## zinc-blende-type AlN alloyed with B at a cation fraction of 12.5%, σ = 0, single SQS configuration, Al42B6N48
HSE06 on r2SCAN+rVV10 geometries results
remark: not checked against measurements
valence band offset relative to the wurtzite phase (anion-aligned): -0.15 eV
conduction-band offset relative to the wurtzite phase, aligned at the anions: -1.48 eV

## zinc blende AlN with In on 8.33% of the cation sites, stress-free, one quasi-random Al44In4N48 cell
HSE06 on r2SCAN+rVV10 geometries results
remark: not checked against measurements
valence band offset relative to the wurtzite phase (anion-aligned): 0.15 eV
conduction-band offset relative to the wurtzite phase, aligned at the anions: -0.44 eV

## Ga-substituted Al0.83Sc0.17N in the layered hexagonal phase, kept flat, with Ga at 50% cation-site occupancy, σ = 0, single SQS configuration, Ga24Al16Sc8N48
HSE06 on r2SCAN+rVV10 geometries results
remark: not checked against measurements
valence band offset relative to the wurtzite phase (anion-aligned): 0.97 eV
conduction-band offset relative to the wurtzite phase, aligned at the anions: 0.07 eV

## rock salt Al0.67Sc0.33N with Ge on 18.8% of the cation sites and compensating vacancies on 6.25% of the cation sites, stress-free, one quasi-random Al20Sc16Ge9N48 cell
HSE06 on r2SCAN+rVV10 geometries results
remark: not checked against measurements
valence band offset relative to the wurtzite phase (anion-aligned): 0.24 eV
conduction-band offset relative to the wurtzite phase, aligned at the anions: -0.84 eV

## rock salt GaN with Sc on 4.17% of the cation sites, stress-free, one quasi-random Ga46Sc2N48 cell
HSE06 on r2SCAN+rVV10 geometries results
remark: not checked against measurements
valence band offset relative to the wurtzite phase (anion-aligned): 0.26 eV
conduction-band offset relative to the wurtzite phase, aligned at the anions: -1.17 eV

## NaCl-type AlN with 33.3% Zn and 16.7% V substitution on the cation sublattice, σ = 0, single SQS configuration, Al24Zn16V8N48
HSE06 on r2SCAN+rVV10 geometries results
remark: not checked against measurements
valence band offset relative to the wurtzite phase (anion-aligned): -0.28 eV
conduction-band offset relative to the wurtzite phase, aligned at the anions: 0.09 eV

## zinc-blende-type Zn0.67Mg0.33O alloyed with Sr at a cation fraction of 8.33%, σ = 0, single SQS configuration, Zn28Mg16Sr4O48
HSE06 on r2SCAN+rVV10 geometries results
remark: not checked against measurements
valence band offset relative to the wurtzite phase (anion-aligned): 0.00 eV
conduction-band offset relative to the wurtzite phase, aligned at the anions: -0.08 eV

## Zn+V co-substituted AlN in the zinc blende structure (cation site fractions: Zn 8.33%, V 4.17%), σ = 0, single SQS configuration, Al42Zn4V2N48
HSE06 on r2SCAN+rVV10 geometries results
remark: not checked against measurements
valence band offset relative to the wurtzite phase (anion-aligned): 0.97 eV
conduction-band offset relative to the wurtzite phase, aligned at the anions: -0.31 eV

## 50 cation% Mg-doped layered hexagonal ZnO (buckling suppressed, dopants filling complete columns parallel to c), fully relaxed Zn24Mg24O48 supercell
HSE06 on r2SCAN+rVV10 geometries results
remark: not checked against measurements
valence band offset relative to the wurtzite phase (anion-aligned): 0.57 eV
conduction-band offset relative to the wurtzite phase, aligned at the anions: 0.14 eV

## zinc blende Zn0.67Mg0.33O with uncompensated vacancies on 2.08% of the O sites, σ = 0, single SQS configuration, Zn32Mg16O47
HSE06 on r2SCAN+rVV10 geometries results
remark: not checked against measurements
valence band offset relative to the wurtzite phase (anion-aligned): -0.12 eV
conduction-band offset relative to the wurtzite phase, aligned at the anions: -0.14 eV

## AlN:Zn,O (layered hexagonal, planarity enforced, Zn = 2.08% of cations, O = 2.08% of anions), σ = 0, single SQS configuration, Al47ZnN47O
HSE06 on r2SCAN+rVV10 geometries results
remark: not checked against measurements
valence band offset relative to the wurtzite phase (anion-aligned): 1.03 eV
conduction-band offset relative to the wurtzite phase, aligned at the anions: 0.35 eV

## zinc-blende-type Al0.67Sc0.33N alloyed with Ga at a cation fraction of 8.33%, σ = 0, single SQS configuration, Al28Sc16Ga4N48
HSE06 on r2SCAN+rVV10 geometries results
remark: not checked against measurements
valence band offset relative to the wurtzite phase (anion-aligned): -0.16 eV
conduction-band offset relative to the wurtzite phase, aligned at the anions: -0.67 eV

## NaCl-type GaN with 16.7% Ca and 8.33% Ta substitution on the cation sublattice, σ = 0, single SQS configuration, Ga36Ca8Ta4N48
HSE06 on r2SCAN+rVV10 geometries results
remark: not checked against measurements
valence band offset relative to the wurtzite phase (anion-aligned): -0.18 eV
conduction-band offset relative to the wurtzite phase, aligned at the anions: 0.06 eV

## layered hexagonal (held flat) AlN with In on 25% of the cation sites, with the dopants filling whole columns along c, stress-free, Al36In12N48 cell
HSE06 on r2SCAN+rVV10 geometries results
remark: not checked against measurements
valence band offset relative to the wurtzite phase (anion-aligned): 0.90 eV
conduction-band offset relative to the wurtzite phase, aligned at the anions: 0.19 eV

## zinc-blende-type GaN alloyed with Sc at a cation fraction of 16.7%, σ = 0, single SQS configuration, Ga40Sc8N48
HSE06 on r2SCAN+rVV10 geometries results
remark: not checked against measurements
valence band offset relative to the wurtzite phase (anion-aligned): -0.08 eV
conduction-band offset relative to the wurtzite phase, aligned at the anions: -0.22 eV

## Gd-substituted Al0.75Sc0.25N in the rocksalt structure (Gd cation-site fraction 4.17%), σ = 0, single SQS configuration, Al34Sc12Gd2N48
HSE06 on r2SCAN+rVV10 geometries results
remark: not checked against measurements; 4f levels left out
valence band offset relative to the wurtzite phase (anion-aligned): 1.23 eV
conduction-band offset relative to the wurtzite phase, aligned at the anions: -0.92 eV